{"formula": "orthorhombic LuSc3S3O4", "sg": "Amm2, orthorhombic", "xc": "DFT-r2SCAN", "remark": "doubtful: the cell and its end members may not have kept one structure", "mixing enthalpy with respect to Amm2 Lu4S3O4 and Amm2 Sc4S3O4 [meV atom⁻¹]": 17.46}